Calculated properties

Q: What does transition-state theory on optB88-vdW//r²SCAN+rVV10 give for Mo(CO)6 adsorbed on a full inhibitor layer of HCOOH (bound by HCOOH + OH* → CHO2* + H2O; 4.1 per nm²) on amorphous SiO2 with 4.1×10¹⁴ OH/cm² (1.45 nm² cell) (remark: not checked against measurements; one patch of a glass that a learned potential made; the slab has a lower form; with estimated vibrations)?
A: The Arrhenius activation energy for molecular desorption (250 °C) is 0.58 eV, the log10(k_des/s⁻¹) for molecular desorption at 150 °C is 9.5, the log10(k_des/s⁻¹) for molecular desorption at 250 °C is 10.8 and the log10(k_des/s⁻¹) for molecular desorption at 350 °C is 11.7.